First-principles data

Formula & System & Theory & Remark & Result \\
\hline
amorphous HfO2 film on amorphous InGaZn4O7 & added Si atom (bonded to 4 O at 1.61 to 1.70 Å; 2.3 Å into the amorphous InGaZn4O7 from the interface) at Si on Zn's site with added H (charge +3; 3.7 Å into the amorphous InGaZn4O7 from the interface) in a stack & HSE06 ΔSCF & atoms' shifts narrowly missed their lab check; one small model of the interface; includes a wider rearrangement of the stack & Si 2p BE vs. amorphous InGaZn4O7 VBM (calibrated to one measured line) 100.72 eV \\
amorphous SiO2 between W(110) electrodes with 1.8 more O per nm² & Si atom (bonded to 3 O at 1.65 to 1.70 Å and 2 W at 2.61 to 3.08 Å; 1.1 Å from the defect's centre; 2.4 Å into the amorphous SiO2 from the electrode's outer plane) at an O vacancy (1.7 Å into the amorphous SiO2 from the electrode's outer plane) in a stack & r²SCAN ΔSCF & atoms' shifts narrowly missed their lab check; one small model of the interface; the stack has a lower, rebuilt form; the oxide's binding energies are probably too high & Si 2p BE (vs. E_F, calibrated to one measured line) 101.84 eV \\